DFT results

[harmonic transition-state theory on optB88-vdW//rev-vdW-DF2] the reaction cyclo[CH(SiI3)CHCHCHCH]* → (Cp)* + SiI3* on Co/Si-terminated CoSi(100) (remark: the same calculation in rev-vdW-DF2 missed its lab check on barriers): log10 of the forward rate coefficient in s⁻¹ at 200 °C = 7.6, log10 of the forward rate coefficient in s⁻¹ at 300 °C = 8.7, log10 of the forward rate coefficient in s⁻¹ at 400 °C = 9.4, log10 of the reverse rate constant in s⁻¹ at 300 °C, per site at unit coverages = -3.8, log10 of the reaction probability per gas-surface collision at 300 °C = 0.0